Computed values

scission of the Si-N bond of Si(OH)₃-NHSiH₃ (a Si3N4 model cluster) by OH⁻ in aqueous solution, 3 additional explicit H₂O, etchant at 1 mol L⁻¹, alternative pathway (associative) rather than the lowest found by ωB97M-V/C-PCM//B3LYP-D4 (remark: this method missed its lab check; ωB97M-V's Si-N barriers are far below those from measured etch rates) -> ΔG‡(25 °C, largest rise from reactants or any earlier minimum) 63.5 kJ mol⁻¹
bare RuAl(110), Cl atom (in Cl2Si; bonded to Si; one of 2 alike) of reacted Si2Cl6 (split into Cl3Si2 (on Ru) and 3 × Cl (on Al and Ru)), coverage 1.00 per nm² by RPBE ΔSCF on r²SCAN+rVV10 geometries (remark: its lab check passed, but had no case like this; other products may be lower) -> chlorine 2p3/2 electron binding energy below the Fermi level after calibration against a single experimental peak 198.75 eV
aqueous-phase H₂O₂ oxidation of the SiH(SiH₃)F-SiH₃ cluster model of Si at its Si-Si bond, 3 additional explicit water molecules, 1 M etchant, stepwise oxidation by LC-ωPBE-D3(BJ)/SMD//B3LYP-D4 (remark: this method missed its lab check) -> G(reactant complex) − G(separated reactants) at 25 °C 23.0 kJ mol⁻¹, G_rel of the intermediate (adduct, 25 °C, separated reactants as reference) 41.0 kJ mol⁻¹, ΔG‡ of TS2 for Si–O formation with Si–Si cleavage, O–O cleavage and H transfer at 25 °C, measured from the separated reactants 88.3 kJ mol⁻¹, product-complex free energy at 25 °C, referenced to the free reactants -492.2 kJ mol⁻¹
beta-Ga2O3 in C2/m, interstitial Fe, in the lowest form on its migration path by HSE (remark: a rival form or path lies close; not checked against measurements) -> relaxation volume for q = +2, E_F at the VBM 16.2 Å³, charge-state +2 relaxation volume, Fermi level pinned to the conduction band edge 31.0 Å³
RhAl in #221, vacancies created by randomly removing Al atoms, 6% of Al sites, equivalent to 2.8 per 100 total lattice sites by r²SCAN on PBEsol geometries -> estimated relative weight of Rh states in the Fermi-level PDOS 96 %, estimated relative weight of Al states in the Fermi-level PDOS 4 %
low-cristobalite SiO₂(101) with surface Si–CH₃ species at an areal density of 4.9 nm⁻², C atom (in CO; bonded to O, and to C and Si of the surface) of reacted CO (turned into C2H3O (with CH3 from the slab, on Si)), adsorbate coverage of 0.61 per nm² by PBEsol ΔSCF on r²SCAN+rVV10 geometries (remark: its lab check passed, but had no case like this; other products may be lower; less sure, as electrons probably drifted into a level that the hole pulls down) -> C 1s binding energy (referenced to the vacuum level of the adsorbate-free surface, calibrated to one measured line) 291.84 eV
pristine Mo(110), surface Mo atom (bonded to 10 Mo, and to O of the adsorbate; 0.1 Å above the adsorbate-free surface's top heavy atom) beside intact adsorbed SiMe3(OEt), adsorbate coverage of 0.89 per nm² by RPBE ΔSCF on r²SCAN+rVV10 geometries (remark: its lab check passed, but had no case like this) -> molybdenum 3d5/2 electron binding energy below the Fermi level after calibration against a single experimental peak 227.83 eV, Mo 3d5/2 relative binding energy (substrate line set to zero) -0.07 eV
polar orthorhombic (Pca21) HfO2 with N on 3.12% of the anion sites and compensating vacancies on 1.56% of the O sites, (111) film at +2% biaxial strain, Hf32O61N2 cell by r²SCAN+rVV10 (remark: not checked against measurements) -> cell parameter a 5.285 Å, b-axis lattice parameter 5.063 Å, c 5.090 Å
the aqueous equilibrium [Sn(H2O)5]²⁺ + C2H6O7P2²⁻ ⇌ [Sn(C2H6O7P2)(H2O)2] + 3 H2O, ligand, in any protonation state: 1-hydroxyethane-1,1-diphosphonate by ωB97M-V/SMD//B3LYP-D4 with 12 explicit outer waters (remark: this method missed its lab check; the method's mean absolute error on like measurements is 1.8 log units) -> log K for binding at 25 °C 5.2, standard reaction Gibbs energy at 25 °C -29.6 kJ mol⁻¹
amorphous InGaZnO₄ cooled from the melt at 270 K/ps, hydroxyl's O at interstitial H (charge +1) by r²SCAN ΔSCF (remark: a learned potential made the glass; without the cell's charged background, about 0.2 eV higher per unit of positive charge; some sites include a lasting rearrangement of the glass) -> chemical shift of the O 1s binding energy with respect to its average in the defect-free film, averaged over the 5 O atoms bound to 1 In and 2 Zn 1.48 eV
H₃PO₄-assisted hydrolysis of the Si–N bond in the SiCN cluster model Si(NH₂)₃-N(CH₃)SiH₃ in aqueous solution, explicit solvation by 3 further H2O, 1 mol dm⁻³ etchant, by an associative mechanism by ωB97M-V/SMD//B3LYP-D4 (remark: this method missed its lab check; no saddle was found, so a constrained structure stands in for it) -> free energy of the Si–O bond-forming transition state TS1 relative to the isolated reactants at 25 °C 2.0 kJ mol⁻¹, Gibbs energy of the ninth transition state relative to the separated reactants (Si-N breaks, 25 °C) -20.6 kJ/mol
Au in #225, P interstitial (Pᵢ) by r²SCAN + defect scattering theory -> residual resistivity increase per at.% of defects, dilute limit 9.43 μΩ cm per at.%
bare Cu(111) surface, tris(dimethylamino)(methyl)silane adsorbed, simulation cell cross-section 0.88 nm² by r²SCAN+rVV10 -> molecular adsorption energy (negative if bound) -1.00 eV
one Cs atom on free-standing pristine monolayer 1T-HfSe2 by RPBE on r²SCAN+rVV10 geometries (remark: not checked against measurements; may not be converged) -> energy barrier for passing through the monolayer from the landing site 7.08 eV
N₂ on the (001) face of fluorinated monoclinic HfO₂ with 7.6 bridging F/nm², molecularly adsorbed at 0.95 per nm² by r²SCAN+rVV10 (remark: one of several forms of this termination; the surface is metastable, as it has a lower form) -> substrate deformation energy E_def,sub 0.05 eV, adsorbate preparation energy 0.00 eV, ΔE_int of the deformed adsorbate and slab -0.46 eV, dispersion component of the adsorption energy from the nonlocal correlation functional -0.13 eV, change in zero-point vibrational energy on adsorption 0.04 eV, maximum harmonic frequency of the adsorbate 2441 cm^-1
wurtzite-type GaN with magnesium substituted on 16.7% and zirconium on 16.7% of the cation sites, (0001) growth plane, 0% biaxial strain, one quasi-random Ga₃₂Mg₈Zr₈N₄₈ simulation cell, free of domain walls by LDA (remark: the same calculation in r2SCAN+rVV10 missed its lab check) -> out-of-plane d33,f of a substrate-clamped film 8.19 pm/V
Ir in Fm-3m, (243) surface, unreconstructed, vicinal to (111) by GGA-PBEsol (remark: not checked against measurements) -> surface energy σ 3.14 J/m2
F-substituted a-Al₂O₃ (initially bare, 9.9 O nm⁻² replaced, 2 F for each), reaction O(surface) + 2 HF(g) → 2 F(surface) + H2O(g), 1.11 nm^2 surface supercell by RPA@PBEsol//r²SCAN+rVV10 (remark: not checked against measurements; a rebuilt layer, which a real surface needn't reach; one patch of a glass that a learned potential made; the slab may be too thin) -> ΔE_r averaged over coverage from 0 to this value -1.69 eV
the reaction Al(C2H5)3Cl* + Ti(N(CH3)2)2Cl* → Ti(N(CH3)2)2(C2H5)Cl* + Al(C2H5)2Cl* on Al-terminated Al3Ti(110) by RPBE//rev-vdW-DF2 (remark: this method puts whole depositions too far uphill) -> reaction energy with each species adsorbed separately 0.53 eV
wurtzite AlN in #186, C dopant on an Al site (C_Al), defects of charge +1 at 1 × 10²⁰ cm⁻³, no scattering by free electrons or holes by HSE06 (partly with r²SCAN force constants) + T-matrix and Boltzmann transport (remark: the same calculation in r2SCAN missed its lab check on dopants that give free carriers; the defect's scattering is probably a little low) -> mean phonon relaxation rate due to defect scattering at 2 THz 0.082 ns⁻¹, mean phonon relaxation rate due to defect scattering at 3 THz 0.53 ns⁻¹, mean phonon relaxation rate due to defect scattering at 4 THz 2.2 ns⁻¹, mean phonon relaxation rate due to defect scattering at 6 THz 16 ns⁻¹, mean phonon relaxation rate due to defect scattering at 8 THz 72 ns⁻¹, mean phonon relaxation rate due to defect scattering at 12 THz 130 ns⁻¹
the aqueous cleavage of the Si-O bond of Si(OH)3-OH by water, 3 further explicit waters, in pure water, associative path by DLPNO-CCSD(T)/CBS//B3LYP-D4 plus ωB97M-V/SMD solvation (remark: this method missed its lab check) -> G(reactant complex) − G(separated reactants) at 25 °C 13.6 kJ mol⁻¹, free energy of intermediate 1 (adduct) at 25 °C with respect to the separated reactants 60.1 kJ mol⁻¹, free energy of intermediate 2 (an adduct) with respect to the isolated reactants at 25 °C 100.9 kJ mol⁻¹, free energy of adduct intermediate IM3 with respect to the isolated reactants at 25 °C 60.4 kJ mol⁻¹, relative Gibbs energy of TS4 (Si-O bond breaking, 25 °C, separated reactants set to zero) 63.8 kJ mol⁻¹, product-complex free energy at 25 °C, referenced to the free reactants 11.4 kJ mol⁻¹
Pd in #225, (111) intrinsic stacking fault, ε_zz = −3% (z ∥ plane normal), enthalpy at the corresponding fixed σ_zz by r²SCAN (remark: rough) -> dilatation normal to the fault plane 0.04 Å
polar Pca2₁ phase of Hf₀.₅Zr₀.₅O₂ with 3.12 cat.% Mg and compensating vacancies on 1.56% of O sites, uniform switching with polar-spacer interchange, (001) film, ε_biax = -3%, one quasirandom Zr₁₆Hf₁₅MgO₆₃ cell by r²SCAN (remark: not checked against measurements) -> polarization switching barrier 67.0 meV per formula unit, reaction energy of polarization switching, E_final − E_initial, without dopant rearrangement 28.1 meV per formula unit, switched charge density along c divided by two (P_s) 58.2 μC cm⁻²
Ni₂ZnGe in #225 by HSE (remark: not checked against measurements) -> S_F, summed over both spins 42.5 Å⁻², ⟨v_F⟩ 9.88 ×10⁵ m/s, N(E_F) 0.313 states/(eV atom)